Computed values

Formula, System, Theory, Remark, Calculated bandgap [eV]
germanium(IV) selenide, "freestanding sheet, lattice parameters set to HfSe2 values", LDA (VWN), doubtful: the gap is so narrow that the bands may be crossed or inverted, 0.0